Calculated properties

transition-state theory on RPBE//r2SCAN+rVV10 gives the reaction Hf-O-H* + GaMe3 → Hf-O-GaMe2* + CH4 (next cycle's ligand exchange; following O-H* + HfCl4 → O-HfCl3* + HCl and then O-HfCl3* + H2O → O-HfCl2(OH)* + HCl and then O-HfCl2(OH)* + H2O → O-HfCl(OH)2* + HCl and then O-HfCl(OH)2* + H2O → O-Hf(OH)3* + HCl; the grafted Hf is bonded to one O and one OH of the surface) on hydroxylated α-cristobalite SiO2(101) with 4.9 single silanols per nm² (1.63 nm² cell) (remark: r2SCAN+rVV10 missed its lab check on barriers) a decadic logarithm of the rate per available site in 1/s, from the gas phase over the barrier, at 1 Torr and 100 °C of -12.1, a decadic logarithm of the rate per available site in 1/s, from the gas phase over the barrier, at 1 Torr and 200 °C of -9.7, a decadic logarithm of the rate per available site in 1/s, from the gas phase over the barrier, at 1 Torr and 300 °C of -8.1 and a decadic logarithm of the rate per available site in 1/s, from the gas phase over the barrier, at 1 Torr and 400 °C of -6.9. transition-state theory on RPBE//r2SCAN+rVV10 gives the reaction SiH4(g) + H* → SiH3* + H2(g) (exchange with a surface group; the molecule's Si atom gives one of its own H atoms to the leaving group, and takes the surface's) at a surface Si atom on H-passivated Si(001)-(2×1) with −1.5% biaxial in-plane strain (2.29 nm² cell) (remark: not checked against measurements) a decadic logarithm of the rate per available site in 1/s, from the gas phase over the barrier, at 1 Torr and 400 °C of -12.4, a decadic logarithm of the rate per available site in 1/s, from the gas phase over the barrier, at 1 Torr and 600 °C of -8.2, a decadic logarithm of the rate per available site in 1/s, from the gas phase over the barrier, at 1 Torr and 800 °C of -5.5 and a decadic logarithm of the rate per available site in 1/s, from the gas phase over the barrier, at 1 Torr and 1000 °C of -3.7.